compound; space group; method; result
PaPu2F12 (protactinium plutonium fluoride); C2/m; r²SCAN+U; "mean atoms-in-molecules (AIM) basin volume for Pa 13.7 Å3; mean atoms-in-molecules (AIM) basin volume for Pu 16.6 Å3; mean atoms-in-molecules (AIM) basin volume for F 14.6 Å3"
CaCoP (calcium cobalt phosphide); P4/nmm; r²SCAN+rVV10; "d(log moment)/d(log volume) 0.48; bulk modulus under hydrostatic loading 29.8 GPa"
Gd2(BO3)F3; P21/c; r2SCAN; "mean atoms-in-molecules (AIM) basin volume for Gd 13.8 Å3; mean atoms-in-molecules (AIM) basin volume for B 1.4 Å3; mean atoms-in-molecules (AIM) basin volume for O 12.7 Å3; mean atoms-in-molecules (AIM) basin volume for F 13.1 Å3"
NiZn2; P4/mmm; r2SCAN; "wavelength of the dip in reflectivity 440 nm; reflectance at the dip 38 %"
Au3Ge (gold germanide); Pmm2; r2SCAN; "minimum gold–germanium bond distance d_min 2.89 angstrom; Au–Au nearest-neighbor distance 2.91 angstrom"
Mg3PdZn; C2/m; r2SCAN; "plasma frequency 6.74 eV; Fermi velocity vF (rms) 10.6 ×10⁵ m/s; electrical resistivity times electron MFP 11.8 ×10⁻¹⁶ Ω m²; lowest Drude plasma frequency 6.47 eV; maximum Drude plasma frequency 7.08 eV; ρ × λ (best axis) 10.6 ×10⁻¹⁶ Ω m²"
Ag7TeSe3; Cm; r2SCAN; "minimum silver–selenium bond distance d_min 2.69 angstrom; minimum silver–tellurium bond distance d_min 2.81 angstrom"
intermetallic SrMg6Zn6; Immm; r2SCAN; "interband imaginary permittivity ε″ at 0.5 eV 118; interband imaginary permittivity ε″ at 0.75 eV 76; interband imaginary permittivity ε″ at 1 eV 55; interband imaginary permittivity ε″ at 1.25 eV 44; interband imaginary permittivity ε″ at 1.5 eV 41; interband imaginary permittivity ε″ at 2 eV 19"
UAm3O7 (uranium americium oxide); Cmcm; r²SCAN+U; "spin splitting between the valence band edges 2.68 eV; energy separation between the spin-up and spin-down conduction band minima 1.15 eV"
intermetallic CrAu3; I4/mmm; r2SCAN; magnetic moment 0.0 μB/atom
intermetallic Sc5In2Al; I4/mmm; r2SCAN; "d(log moment)/d(log volume) 0.39; bulk modulus under hydrostatic loading 69.4 GPa"
BaPtGe2Si; I4mm; r2SCAN; "interband imaginary permittivity ε″ at 0.5 eV 57; interband imaginary permittivity ε″ at 0.75 eV 24; interband imaginary permittivity ε″ at 1 eV 29; interband imaginary permittivity ε″ at 1.25 eV 26; interband imaginary permittivity ε″ at 1.5 eV 14; interband imaginary permittivity ε″ at 2 eV 15"
intermetallic V4Fe3Ru; P4/mmm; r2SCAN; "plasma frequency 4.09 eV; Fermi velocity vF (rms) 3.03 ×10⁵ m/s; electrical resistivity times electron MFP 9.46 ×10⁻¹⁶ Ω m²; lowest Drude plasma frequency 4.02 eV; maximum Drude plasma frequency 4.23 eV; ρ × λ (best axis) 8.86 ×10⁻¹⁶ Ω m²"
NbPo2; R3m; r²SCAN+rVV10; "ρλ along the worst axis 336 ×10⁻¹⁶ Ω m²; transport spin polarisation -49 %"
AgIn5O8; F-43m; HSE06; "calculated minimum direct band gap 0.30 eV; calculated band-gap energy (incl. SOC) 0.19 eV; calculated minimum direct band gap with spin-orbit coupling 0.19 eV"
Mg4GaSn3; Pmm2; r2SCAN; calculated energy band gap 0.0 eV
intermetallic Sr2Rh2Cd; Immm; r2SCAN; "unscreened Drude plasma frequency ħω_p 3.53 eV; unscreened plasma energy (minimum over polarisation directions) 2.72 eV; first (lowest) plasmon energy 6.14 eV; −ε′/ε″ (633 nm) 0.09; percentage of solar radiation absorbed by an opaque slab 48 %; daylight transmission at 10 nm thickness 34 %"
Ni2PTe2; P63/mmc; r²SCAN+rVV10; "Te 5p electron count per atom (filled states) 4.2; barycentre of the filled part of the Te 5p band referenced to the Fermi energy -3.56 eV"
RaSrSiS4; P21/m; HSE06; "calculated minimum direct band gap 4.26 eV; calculated band-gap energy (incl. SOC) 4.22 eV; calculated minimum direct band gap with spin-orbit coupling 4.27 eV"
C8H11BF4N6O2; P-1; r²SCAN+rVV10; electron effective mass along [010] 2.7 m₀
BaSrYWO6; P-1; r²SCAN+U; "critical temperature for antiferromagnetic order 11 K; mean-field ordering temperature 18 K; Weiss temperature θW 10 K; magnon bandwidth W 15 meV; largest spin-wave velocity 3.7 km/s; smallest spin wave velocity 0.53 km/s"
intermetallic Mg4IrPd3; P4/mmm; r2SCAN; bulk modulus B 116 GPa
intermetallic Ba2MgAu3Sn4; P-4m2; r2SCAN; volume per atom 27 A^3/atom
HgCo(SCN)4; I-4; HSE06; calculated energy band gap 3.3 eV